r2SCAN predicts that Nb₂VC₂ in C2/m has a N(EF) of 0.41 per eV per atom.
r2SCAN gives Y₂Zn₆In in P3̄m1 a N(EF) of 0.60 per eV per atom.
r2SCAN predicts that La3Mg in I4/mmm has a N(EF) of 1.18 per eV per atom.
r²SCAN+rVV10 predicts that Ta₂WSe₆ in C2/m has a N(EF) of 0.28 per eV per atom.
r2SCAN gives LaRu₃Si₂ in P6/mmm a N(EF) of 0.26 per eV per atom.
r2SCAN gives LiMnTeO6 in P312 a N(EF) of 0.43 per eV per atom.
r2SCAN predicts that Ta3Nb4Mo in P4/mmm has a N(EF) of 1.19 per eV per atom.
r2SCAN predicts that LaTaSn in P4/nmm has a N(EF) of 0.39 per eV per atom.